First-principles data

r2SCAN+rVV10 predicts that cubic rhodium monoboride (space group F4̄3m) has a bulk modulus of 202 GPa.

B3LYP predicts that rhombohedral CaGe₃Se₄ (space group R3) has a calculated least direct gap of 2.41 eV, a calculated band gap with spin-orbit coupling of 2.37 eV, a density of 4.27 g/cm³ and an energy above competing phases of 24 meV/atom.

DFT-HSE06 predicts that Si3O6S (space group Cm) has a calculated least direct gap of 1.79 eV.

r2SCAN+rVV10 gives orthorhombic Ba₅O₃Se₂ (space group Immm) a formation energy of -2.58 eV/atom.

DFT-r2SCAN predicts that half-Heusler TaPtGa has a density of 13.58 g/cm³, an energy above competing phases of -90 meV/atom and a cohesive energy of 6.18 eV/atom.

the Bethe-Salpeter equation (on r2SCAN's bands) predicts that rhombohedral ordered K₀.₅Na₀.₅Cl (space group R3̄m) has a binding energy of the lowest singlet exciton by the Bethe-Salpeter equation of 1.068 eV, a height of the first bright exciton above the lowest singlet of 0.000 meV, a separation of the lowest singlet from the first that isn't dark of 0.000 meV, a total oscillator strength of the first bright exciton of 3.72 per nm³, a best-polarised oscillator strength of the first bright exciton of 11.2 per nm³ and a height of the lowest singlet exciton above the lowest triplet of 147.2 meV.

an optimally tuned hybrid with spin-orbit coupling predicts that tetragonal MgIn₂GeN₄ (space group I4̄) has a calculated band gap of 2.16 eV.

HSE06+D3 predicts that In3Al2BiSb4 (space group R3m) has a formation energy of -0.09 eV/atom.